Calculated properties

Q: What does LAK on r2SCAN geometries give for an O atom (bonded to 2 In and 1 Ga; 3.09 Å from the defect) at an O vacancy (charge 0; the missing O was bonded to 1 In and 2 Ga; nearest metals Ga at 1.6 Å, Ga at 1.8 Å, In at 2.2 Å, Ga at 3.2 Å and Ga at 3.5 Å) in indium gallium oxide (amorphous, 1 In per 2 Ga) (remark: such values missed their lab check; a learned potential made the glass)?
A: The quadrupole coupling C_Q of ¹⁷O is 4.96 MHz.